First-principles data

Crystal; Space group; Case; Method; Remark; Volume [Å³ per atom]
CrFeHgZn; P4mm; at 4 GPa; RPBE; "not the ground state; doubtful: it relaxed to a cell whose proportions differ from the given one's by over 8%"; 16
Al2GaP2As; Cm; +1% biaxial strain in the (001) plane; PBE; -; 22
Zr5C2N3; C2/m; -0.75% uniaxial strain along [100]; PBEsol; -; 12
Ni3PdGe2Si2; Pm; -0.5% biaxial strain in the (001) plane; PBEsol; -; 13
AlGaSb2; P-4m2; -3% biaxial strain in the (001) plane; PET-OMAD-S (machine-learned potential); -; 28
In4Ga4As3Sb5; Pmm2; -; PBEsol; -; 29
BePt2Ge; Fm-3m; -; optB88-vdW; -; 14
Pb2SnSe2Te; P3m1; at 1.5 GPa; PET-MAD-S 1.6 (machine-learned potential); -; 30
BiMgSbSe4; C2/m; -1% uniaxial strain along [100]; MACE-MPA-0+D3(BJ) (machine-learned potential); -; 26
beta-PtI2; P21/c; -; rev-vdW-DF2; -; 32
Hf3SrBa2O9; Cmmm; at 5 GPa; vdW-DF-cx; -; 14
AlTi; P2/m; -; PET-MAD-S 1.6 (machine-learned potential); -; 16
HgPbSeTe; R3m; -; PBE; -; 30
Al2Co6NbHfTa2; P3m1; -; optB88-vdW; -; 13
Pt2GeSi; Pmn2_1; at 10 GPa; PBE; -; 15
V3NdKO8; R-3; -; PBE+U; -; 14